Computed values

Compound	Symmetry	Theory	ΔHf [eV per atom]
EuCuScTe3	Cmcm	r2SCAN+rVV10	-1.29